Simulation summary

At the PBEsol+DMFT at 1200 K level, Li2CoSiO4 (lithium cobalt orthosilicate) [I-4, tetragonal] (double counting: following, kelvin: 1200) shows a percentage of magnetic-ion-derived states at the poorer edge of the DMFT gap E_g, reported as 0 if E_g is zero or set by a wide band of 88 %.
At the PBE level, Ba2DyBiO6 [Fm-3m] shows an enthalpy of formation of -2.40 eV per atom.
At the HSEsol level, Li5Te2Br [R3m, rhombohedral] shows a cell volume per atom of 22.7 A^3/atom.
According to r²SCAN, CaLaNi2C4 [Amm2, orthorhombic] has a net magnetization of 0.00 μB/atom.